First-principles data

## gaseous CH3CH(CH3)NCHCHNC(CH2)CH3, 10 Pa in N2 carrier gas at 100 Pa
unimolecular rate theory on CCSD(T)//PBE0-D3(BJ) results
remark: the same calculation in ωB97M-V missed its lab check on main-group rates; faster routes may be missing
upper bound on the total one-step unimolecular decomposition rate constant, as log10(k/s⁻¹), at 100 °C: -23.1
upper bound on the total one-step unimolecular decomposition rate constant, as log10(k/s⁻¹), at 200 °C: -14.2
upper bound on the total one-step unimolecular decomposition rate constant, as log10(k/s⁻¹), at 300 °C: -8.4
upper bound on the total one-step unimolecular decomposition rate constant, as log10(k/s⁻¹), at 400 °C: -4.3
lower bound on the temperature at which the total one-step unimolecular decomposition rate reaches 0.01 s⁻¹: 470 °C

## gaseous Al(MeCp), 10 Pa in N2 carrier gas at 100 Pa
unimolecular rate theory on PBE0-D3(BJ) results
remark: the same calculation in ωB97M-V missed its lab check on main-group rates
upper bound on the total one-step unimolecular decomposition rate constant, as log10(k/s⁻¹), at 100 °C: -35.5
upper bound on the total one-step unimolecular decomposition rate constant, as log10(k/s⁻¹), at 200 °C: -24.3
upper bound on the total one-step unimolecular decomposition rate constant, as log10(k/s⁻¹), at 300 °C: -17.0
upper bound on the total one-step unimolecular decomposition rate constant, as log10(k/s⁻¹), at 400 °C: -11.9
lower bound on the temperature at which the total one-step unimolecular decomposition rate reaches 0.01 s⁻¹: 745 °C

## gaseous HfI4, 10 Pa in N2 carrier gas at 100 Pa
unimolecular rate theory on PBE0-D3(BJ) results
remark: the same calculation in ωB97M-V missed its lab check on main-group rates
upper bound on the total one-step unimolecular decomposition rate constant, as log10(k/s⁻¹), at 100 °C: -32.0
upper bound on the total one-step unimolecular decomposition rate constant, as log10(k/s⁻¹), at 200 °C: -21.8
upper bound on the total one-step unimolecular decomposition rate constant, as log10(k/s⁻¹), at 300 °C: -15.4
upper bound on the total one-step unimolecular decomposition rate constant, as log10(k/s⁻¹), at 400 °C: -11.1

## gaseous CH3CHCHC(CH3)O, 10 Pa in 100 Pa of N2
unimolecular rate theory on ωB97M-V//PBE0-D3(BJ) results
remark: this method missed its lab check on main-group rates; faster routes may be missing
upper bound on the total one-step unimolecular decomposition rate constant, as log10(k/s⁻¹), at 100 °C: -30.1
upper bound on the total one-step unimolecular decomposition rate constant, as log10(k/s⁻¹), at 200 °C: -19.7
upper bound on the total one-step unimolecular decomposition rate constant, as log10(k/s⁻¹), at 300 °C: -12.9
upper bound on the total one-step unimolecular decomposition rate constant, as log10(k/s⁻¹), at 400 °C: -8.1
lower bound on the temperature at which the total one-step unimolecular decomposition rate reaches 0.01 s⁻¹: 595 °C

## gaseous WF6, 10 Pa in 100 Pa of N2
unimolecular rate theory on ωB97M(2)//PBE0-D3(BJ) results
remark: the same calculation in ωB97M-V missed its lab check on main-group rates
upper bound on the total one-step unimolecular decomposition rate constant, as log10(k/s⁻¹), at 100 °C: -49.3
upper bound on the total one-step unimolecular decomposition rate constant, as log10(k/s⁻¹), at 200 °C: -34.9
upper bound on the total one-step unimolecular decomposition rate constant, as log10(k/s⁻¹), at 300 °C: -25.5
upper bound on the total one-step unimolecular decomposition rate constant, as log10(k/s⁻¹), at 400 °C: -18.9

## gaseous Al(CH3)3, 10 Pa in N2 carrier gas at 100 Pa
unimolecular rate theory on ωB97M(2)//PBE0-D3(BJ) results
remark: the same calculation in ωB97M-V missed its lab check on main-group rates
upper bound on the total one-step unimolecular decomposition rate constant, as log10(k/s⁻¹), at 100 °C: -31.6
upper bound on the total one-step unimolecular decomposition rate constant, as log10(k/s⁻¹), at 200 °C: -21.1
upper bound on the total one-step unimolecular decomposition rate constant, as log10(k/s⁻¹), at 300 °C: -14.3
upper bound on the total one-step unimolecular decomposition rate constant, as log10(k/s⁻¹), at 400 °C: -9.6
lower bound on the temperature at which the total one-step unimolecular decomposition rate reaches 0.01 s⁻¹: 660 °C

## gaseous Hhfac, 10 Pa in 100 Pa of N2, Hhfac: hexafluoroacetylacetone (enol), hfac: hexafluoroacetylacetonate
unimolecular rate theory on ωB97M(2)//PBE0-D3(BJ) results
remark: the same calculation in ωB97M-V missed its lab check on main-group rates; faster routes may be missing
upper bound on the total one-step unimolecular decomposition rate constant, as log10(k/s⁻¹), at 100 °C: -32.3
upper bound on the total one-step unimolecular decomposition rate constant, as log10(k/s⁻¹), at 200 °C: -21.0
upper bound on the total one-step unimolecular decomposition rate constant, as log10(k/s⁻¹), at 300 °C: -13.7
upper bound on the total one-step unimolecular decomposition rate constant, as log10(k/s⁻¹), at 400 °C: -8.5
lower bound on the temperature at which the total one-step unimolecular decomposition rate reaches 0.01 s⁻¹: 590 °C

## gaseous MoO2Cl2, 10 Pa in 100 Pa of N2
unimolecular rate theory on ωB97M-V//PBE0-D3(BJ) results
remark: this method missed its lab check on main-group rates
upper bound on the total one-step unimolecular decomposition rate constant, as log10(k/s⁻¹), at 100 °C: -39.3
upper bound on the total one-step unimolecular decomposition rate constant, as log10(k/s⁻¹), at 200 °C: -27.8
upper bound on the total one-step unimolecular decomposition rate constant, as log10(k/s⁻¹), at 300 °C: -20.4
upper bound on the total one-step unimolecular decomposition rate constant, as log10(k/s⁻¹), at 400 °C: -15.4

## gaseous SiF3N(CH3)2, 10 Pa in N2 carrier gas at 100 Pa
unimolecular rate theory on ωB97M-V//PBE0-D3(BJ) results
remark: this method missed its lab check on main-group rates
upper bound on the total one-step unimolecular decomposition rate constant, as log10(k/s⁻¹), at 100 °C: -32.4
upper bound on the total one-step unimolecular decomposition rate constant, as log10(k/s⁻¹), at 200 °C: -21.6
upper bound on the total one-step unimolecular decomposition rate constant, as log10(k/s⁻¹), at 300 °C: -14.4
upper bound on the total one-step unimolecular decomposition rate constant, as log10(k/s⁻¹), at 400 °C: -9.4
lower bound on the temperature at which the total one-step unimolecular decomposition rate reaches 0.01 s⁻¹: 635 °C

## gaseous Ru(cymene)(tmm), 10 Pa in 100 Pa of N2, cymene: p-cymene, tmm: trimethylenemethane
unimolecular rate theory on CCSD(T)//PBE0-D3(BJ) results
remark: the same calculation in ωB97M-V missed its lab check on main-group rates
upper bound on the total one-step unimolecular decomposition rate constant, as log10(k/s⁻¹), at 100 °C: -26.6
upper bound on the total one-step unimolecular decomposition rate constant, as log10(k/s⁻¹), at 200 °C: -16.8
upper bound on the total one-step unimolecular decomposition rate constant, as log10(k/s⁻¹), at 300 °C: -10.4
upper bound on the total one-step unimolecular decomposition rate constant, as log10(k/s⁻¹), at 400 °C: -6.0
lower bound on the temperature at which the total one-step unimolecular decomposition rate reaches 0.01 s⁻¹: 525 °C

## gaseous CH3C(CH2)OH, 10 Pa in N2 carrier gas at 100 Pa
unimolecular rate theory on PBE0-D3(BJ) results
remark: the same calculation in ωB97M-V missed its lab check on main-group rates; faster routes may be missing
upper bound on the total one-step unimolecular decomposition rate constant, as log10(k/s⁻¹), at 100 °C: -30.3
upper bound on the total one-step unimolecular decomposition rate constant, as log10(k/s⁻¹), at 200 °C: -20.3
upper bound on the total one-step unimolecular decomposition rate constant, as log10(k/s⁻¹), at 300 °C: -13.8
upper bound on the total one-step unimolecular decomposition rate constant, as log10(k/s⁻¹), at 400 °C: -9.2
lower bound on the temperature at which the total one-step unimolecular decomposition rate reaches 0.01 s⁻¹: 655 °C

## gaseous Rh(EtCp)(cod), 10 Pa in 100 Pa of N2, cod: 1,5-cyclooctadiene
unimolecular rate theory on r2SCAN-D4//PBE0-D3(BJ) results
remark: the same calculation in ωB97M-V missed its lab check on main-group rates; faster routes may be missing; the fastest channel needs a change of spin, so may be far slower
upper bound on the total one-step unimolecular decomposition rate constant, as log10(k/s⁻¹), at 100 °C: -21.5
upper bound on the total one-step unimolecular decomposition rate constant, as log10(k/s⁻¹), at 200 °C: -12.9
upper bound on the total one-step unimolecular decomposition rate constant, as log10(k/s⁻¹), at 300 °C: -7.2
upper bound on the total one-step unimolecular decomposition rate constant, as log10(k/s⁻¹), at 400 °C: -3.3
lower bound on the temperature at which the total one-step unimolecular decomposition rate reaches 0.01 s⁻¹: 440 °C

## gaseous SiF3I, 10 Pa in N2 carrier gas at 100 Pa
unimolecular rate theory on PBE0-D3(BJ) results
remark: the same calculation in ωB97M-V missed its lab check on main-group rates
upper bound on the total one-step unimolecular decomposition rate constant, as log10(k/s⁻¹), at 100 °C: -28.9
upper bound on the total one-step unimolecular decomposition rate constant, as log10(k/s⁻¹), at 200 °C: -19.8
upper bound on the total one-step unimolecular decomposition rate constant, as log10(k/s⁻¹), at 300 °C: -14.0
upper bound on the total one-step unimolecular decomposition rate constant, as log10(k/s⁻¹), at 400 °C: -10.0
lower bound on the temperature at which the total one-step unimolecular decomposition rate reaches 0.01 s⁻¹: 785 °C

## gaseous cyclo[C(CH2)CHCHCHCH], 10 Pa in 100 Pa of N2
unimolecular rate theory on ωB97M(2)//PBE0-D3(BJ) results
remark: the same calculation in ωB97M-V missed its lab check on main-group rates; faster routes may be missing
upper bound on the total one-step unimolecular decomposition rate constant, as log10(k/s⁻¹), at 100 °C: -48.8
upper bound on the total one-step unimolecular decomposition rate constant, as log10(k/s⁻¹), at 200 °C: -34.8
upper bound on the total one-step unimolecular decomposition rate constant, as log10(k/s⁻¹), at 300 °C: -25.7
upper bound on the total one-step unimolecular decomposition rate constant, as log10(k/s⁻¹), at 400 °C: -19.3

## gaseous SiCl2F2, 10 Pa in N2 carrier gas at 100 Pa
unimolecular rate theory on CCSD(T)//PBE0-D3(BJ) results
remark: the same calculation in ωB97M-V missed its lab check on main-group rates
upper bound on the total one-step unimolecular decomposition rate constant, as log10(k/s⁻¹), at 100 °C: -49.6
upper bound on the total one-step unimolecular decomposition rate constant, as log10(k/s⁻¹), at 200 °C: -35.8
upper bound on the total one-step unimolecular decomposition rate constant, as log10(k/s⁻¹), at 300 °C: -26.9
upper bound on the total one-step unimolecular decomposition rate constant, as log10(k/s⁻¹), at 400 °C: -20.8

## gaseous Nb(CH3)3Cl2, 10 Pa in N2 carrier gas at 100 Pa
unimolecular rate theory on ωB97M-V//PBE0-D3(BJ) results
remark: this method missed its lab check on main-group rates; faster routes may be missing
upper bound on the total one-step unimolecular decomposition rate constant, as log10(k/s⁻¹), at 100 °C: -7.1
upper bound on the total one-step unimolecular decomposition rate constant, as log10(k/s⁻¹), at 200 °C: -1.5
upper bound on the total one-step unimolecular decomposition rate constant, as log10(k/s⁻¹), at 300 °C: 2.0
upper bound on the total one-step unimolecular decomposition rate constant, as log10(k/s⁻¹), at 400 °C: 4.1
lower bound on the temperature at which the total one-step unimolecular decomposition rate reaches 0.01 s⁻¹: 190 °C

## gaseous IrH(CO)4, 10 Pa in N2 carrier gas at 100 Pa
unimolecular rate theory on CCSD(T)//PBE0-D3(BJ) results
remark: the same calculation in ωB97M-V missed its lab check on main-group rates
upper bound on the total one-step unimolecular decomposition rate constant, as log10(k/s⁻¹), at 100 °C: 2.9
upper bound on the total one-step unimolecular decomposition rate constant, as log10(k/s⁻¹), at 200 °C: 4.7
upper bound on the total one-step unimolecular decomposition rate constant, as log10(k/s⁻¹), at 300 °C: 5.6
upper bound on the total one-step unimolecular decomposition rate constant, as log10(k/s⁻¹), at 400 °C: 6.1

## gaseous CH3CH(OH)CH2NCH2, 10 Pa in N2 carrier gas at 100 Pa
unimolecular rate theory on CCSD(T)//PBE0-D3(BJ) results
remark: the same calculation in ωB97M-V missed its lab check on main-group rates; faster routes may be missing
upper bound on the total one-step unimolecular decomposition rate constant, as log10(k/s⁻¹), at 100 °C: -23.8
upper bound on the total one-step unimolecular decomposition rate constant, as log10(k/s⁻¹), at 200 °C: -14.6
upper bound on the total one-step unimolecular decomposition rate constant, as log10(k/s⁻¹), at 300 °C: -8.5
upper bound on the total one-step unimolecular decomposition rate constant, as log10(k/s⁻¹), at 400 °C: -4.2
lower bound on the temperature at which the total one-step unimolecular decomposition rate reaches 0.01 s⁻¹: 465 °C

## gaseous Pt(MeCp)(CH3)3, 10 Pa in N2 carrier gas at 100 Pa
unimolecular rate theory on ωB97M-V//PBE0-D3(BJ) results
remark: this method missed its lab check on main-group rates; faster routes may be missing
upper bound on the total one-step unimolecular decomposition rate constant, as log10(k/s⁻¹), at 100 °C: -11.4
upper bound on the total one-step unimolecular decomposition rate constant, as log10(k/s⁻¹), at 200 °C: -5.0
upper bound on the total one-step unimolecular decomposition rate constant, as log10(k/s⁻¹), at 300 °C: -0.8
upper bound on the total one-step unimolecular decomposition rate constant, as log10(k/s⁻¹), at 400 °C: 2.1
lower bound on the temperature at which the total one-step unimolecular decomposition rate reaches 0.01 s⁻¹: 265 °C

## gaseous WO2Cl2, 10 Pa in N2 carrier gas at 100 Pa
unimolecular rate theory on ωB97M(2)//PBE0-D3(BJ) results
remark: the same calculation in ωB97M-V missed its lab check on main-group rates
upper bound on the total one-step unimolecular decomposition rate constant, as log10(k/s⁻¹), at 100 °C: -45.4
upper bound on the total one-step unimolecular decomposition rate constant, as log10(k/s⁻¹), at 200 °C: -32.5
upper bound on the total one-step unimolecular decomposition rate constant, as log10(k/s⁻¹), at 300 °C: -24.3
upper bound on the total one-step unimolecular decomposition rate constant, as log10(k/s⁻¹), at 400 °C: -18.6

## gaseous TiF4, 10 Pa in 100 Pa of N2
unimolecular rate theory on ωB97M-V//PBE0-D3(BJ) results
remark: this method missed its lab check on main-group rates
upper bound on the total one-step unimolecular decomposition rate constant, as log10(k/s⁻¹), at 100 °C: -58.0
upper bound on the total one-step unimolecular decomposition rate constant, as log10(k/s⁻¹), at 200 °C: -42.3
upper bound on the total one-step unimolecular decomposition rate constant, as log10(k/s⁻¹), at 300 °C: -32.2
upper bound on the total one-step unimolecular decomposition rate constant, as log10(k/s⁻¹), at 400 °C: -25.2

## gaseous ZnI2, 10 Pa in 100 Pa of N2
unimolecular rate theory on ωB97M-V//PBE0-D3(BJ) results
remark: this method missed its lab check on main-group rates
upper bound on the total one-step unimolecular decomposition rate constant, as log10(k/s⁻¹), at 100 °C: -30.1
upper bound on the total one-step unimolecular decomposition rate constant, as log10(k/s⁻¹), at 200 °C: -21.5
upper bound on the total one-step unimolecular decomposition rate constant, as log10(k/s⁻¹), at 300 °C: -16.0
upper bound on the total one-step unimolecular decomposition rate constant, as log10(k/s⁻¹), at 400 °C: -12.2

## gaseous TaF5, 10 Pa in N2 carrier gas at 100 Pa
unimolecular rate theory on ωB97M-V//PBE0-D3(BJ) results
remark: this method missed its lab check on main-group rates; faster routes may be missing
upper bound on the total one-step unimolecular decomposition rate constant, as log10(k/s⁻¹), at 100 °C: -64.2
upper bound on the total one-step unimolecular decomposition rate constant, as log10(k/s⁻¹), at 200 °C: -45.5
upper bound on the total one-step unimolecular decomposition rate constant, as log10(k/s⁻¹), at 300 °C: -34.5
upper bound on the total one-step unimolecular decomposition rate constant, as log10(k/s⁻¹), at 400 °C: -26.7

## gaseous Ru(Me-amd)2(CO)2, 10 Pa in 100 Pa of N2, Me-amd: N,N'-dimethylacetamidinate
unimolecular rate theory on ωB97M-V//PBE0-D3(BJ) results
remark: this method missed its lab check on main-group rates
upper bound on the total one-step unimolecular decomposition rate constant, as log10(k/s⁻¹), at 100 °C: -3.7
upper bound on the total one-step unimolecular decomposition rate constant, as log10(k/s⁻¹), at 200 °C: 1.1
upper bound on the total one-step unimolecular decomposition rate constant, as log10(k/s⁻¹), at 300 °C: 4.2
upper bound on the total one-step unimolecular decomposition rate constant, as log10(k/s⁻¹), at 400 °C: 6.2
lower bound on the temperature at which the total one-step unimolecular decomposition rate reaches 0.01 s⁻¹: 130 °C